When an O atom (bonded to 3 Ga; 3.06 Å from the defect) at an O vacancy (charge 0; the missing O was bonded to 1 In, 1 Ga and 2 Zn; nearest metals In at 1.9 Å, Zn at 2.0 Å, Zn at 2.2 Å, Ga at 2.3 Å and Zn at 3.6 Å) in low-density non-crystalline InGaZnO4 (mass density 5.53 g/cm³) is calculated with r2SCAN (remark: such values missed their lab check; a learned potential made the glass), the quadrupole coupling C_Q of ¹⁷O is 5.36 MHz and the field-gradient asymmetry η is 0.08.